Simulation summary

Q: What does HSEsol give for the (010) surface of Co2Hf3Ge4 in C2/m (7.9 Å film) (remark: doubtful)?
A: The work function is 4.43 eV.

Task: estimate the mBEEF result for HfNb2VO8 in #65.
Answer: density of states within about 0.4 eV of the Fermi level 0.163 states/eV per atom, spin polarisation near the Fermi level 96.67 % and largest spin moment on one atom 1.966 μB

Task: estimate the DFT-HSE06 result for Ba substituting for Rb (9-fold site) in Rb4CdP2 in R-3m (1 in 16).
Answer: calculated widest gap near the Fermi level 0.947 eV and calculated gap between filled and empty levels 0.000 eV

Q: What does PET-OMat-S (machine-learned potential) give for Lu3ScHfN4 in #8?
A: The shear modulus (Hill average) is 108.8 GPa, the Young's modulus (Hill average) is 263.1 GPa, the highest zone-centre vibration of the computed cell is 538.6 cm⁻¹, the energy of mixing from Sc4HfN4 and Lu4HfN4 in the I4/m structure is 8.826 meV/atom, the Poisson's ratio (Hill average) is 0.209 and the longitudinal speed of sound in a polycrystal is 5.317 km/s.